DFT results

| Compound | Symmetry | Case | Functional | Result |
|---|---|---|---|---|
| MoPt2Al | P4/mmm, tetragonal | - | HSE06 | density of states within about 0.2 eV of the Fermi level 0.573 states/eV per atom; mean Fermi velocity 5.080 10⁵ m/s; shear modulus (Hill average) 103.4 GPa; Young's modulus (Hill average) 273.4 GPa; elastic constant C11 491.2 GPa; elastic constant C12 59.66 GPa |
| ZnSc2In | Pmmm, orthorhombic | - | MS-B86bl | density of states within about 0.2 eV of the Fermi level 0.697 states/eV per atom; mean Fermi velocity 3.139 10⁵ m/s |
| Pt2Cu | I4/mmm | - | TM | density of states within about 0.2 eV of the Fermi level 1.214 states/eV per atom; mean Fermi velocity 3.519 10⁵ m/s |
| NbNi | P4/nmm, tetragonal | - | AM05 | density of states within about 0.2 eV of the Fermi level 0.752 states/eV per atom; mean Fermi velocity 3.399 10⁵ m/s |
| TaNbSi3As | Cm, monoclinic | at the lattice parameters of TaNbAsP3 | r2SCAN+SOC | density of states within about 0.2 eV of the Fermi level 0.676 states/eV per atom |
| PdPtB2 | I-4m2, tetragonal | external pressure of 4.5 GPa | r2SCAN | density of states within about 0.2 eV of the Fermi level 0.156 states/eV per atom; mean Fermi velocity 6.209 10⁵ m/s |
| Ta2ZrMoP4 | P3m1, trigonal | - | HSE06 | density of states within about 0.2 eV of the Fermi level 0.205 states/eV per atom |
| Ga2AlN2P | P3m1, trigonal | (11-20) biaxial strain, ε = -1% | mTASK | density of states within about 0.2 eV of the Fermi level 0.036 states/eV per atom |
| HfSnSe2Te2 | C2/m, monoclinic | - | optB88-vdW | density of states within about 0.2 eV of the Fermi level 0.505 states/eV per atom |
| famatinite Cu3SbS4 | I-42m, tetragonal | uniaxial [100] strain of -2% | mBEEF | density of states within about 0.2 eV of the Fermi level 0.150 states/eV per atom |
| Co2AgAl3 | P4/mmm, tetragonal | - | LDA | density of states within about 0.2 eV of the Fermi level 0.498 states/eV per atom |
| ScRhCuMg | F-43m, cubic | - | PBEsol | density of states within about 0.2 eV of the Fermi level 0.634 states/eV per atom; mean Fermi velocity 4.908 10⁵ m/s; shear modulus (Hill average) 35.46 GPa; Young's modulus (Hill average) 96.25 GPa; elastic constant C11 136.4 GPa; elastic constant C12 100.1 GPa |
| MgPt2In | Fm-3m, cubic | - | mBEEF | density of states within about 0.2 eV of the Fermi level 0.380 states/eV per atom; mean Fermi velocity 9.335 10⁵ m/s |
| La2TiNbGe2 | P-4m2 | +2% biaxial strain in the (001) plane | HSE06 | density of states within about 0.2 eV of the Fermi level 0.576 states/eV per atom; energy relative to the unstrained cell 9.578 meV/atom; mean in-plane stress, positive in tension 3.062 GPa |
| Ag2CuIn | P4/mmm, tetragonal | - | HSE03 | density of states within about 0.2 eV of the Fermi level 0.237 states/eV per atom; mean Fermi velocity 13.81 10⁵ m/s |
| V3Te2 | I4/mmm | - | HSEsol | density of states within about 0.2 eV of the Fermi level 0.616 states/eV per atom |
| TlAu2Sb | Pm, monoclinic | - | r2SCAN+D3(BJ) | density of states within about 0.2 eV of the Fermi level 0.350 states/eV per atom |
| Pt5In | P-62m, hexagonal | (0001) biaxial strain, ε = +0.8% | mBEEF | density of states within about 0.2 eV of the Fermi level 1.063 states/eV per atom; energy relative to the unstrained cell 1.508 meV/atom; mean in-plane stress, positive in tension 2.040 GPa |
| TiWGe | P-62m, hexagonal | - | rev-vdW-DF2 | density of states within about 0.2 eV of the Fermi level 0.856 states/eV per atom |
| YAu4CuGa2 | P4/mmm, tetragonal | - | AM05 | density of states within about 0.2 eV of the Fermi level 0.383 states/eV per atom |
| Pd5Cd | P4/mmm, tetragonal | - | HSE06 | density of states within about 0.2 eV of the Fermi level 0.811 states/eV per atom; elastic constant C11 166.1 GPa; elastic constant C12 122.5 GPa; elastic constant C13 155.6 GPa; elastic constant C33 160.1 GPa; elastic constant C44 55.92 GPa |
| PdPtAgGa | I4/mmm, tetragonal | (001) biaxial strain, ε = -1% | PBEsol | density of states within about 0.2 eV of the Fermi level 0.248 states/eV per atom; energy relative to the unstrained cell 1.635 meV/atom; mean in-plane stress, positive in tension -1.666 GPa |
| Sn2S2SeTe | P3m1, trigonal | uniaxial [1-100] strain of +0.5% | r2SCAN+D3(BJ) | density of states within about 0.2 eV of the Fermi level 0.182 states/eV per atom; energy relative to the unstrained cell 0.173 meV/atom; uniaxial stress, positive in tension 0.371 GPa |
| Ba2IrO4 | I4/mmm, tetragonal | - | SG4 | density of states within about 0.2 eV of the Fermi level 0.523 states/eV per atom |